formula	symmetry	system	method	ΔE relative to the C2/m configuration [meV/atom]
Pb3Se2Te	C2/m	Immm order	MACE-MPA-0 (machine-learned potential)	4.041
In2ScYN4	P1	-	DFT (PBE)	11.04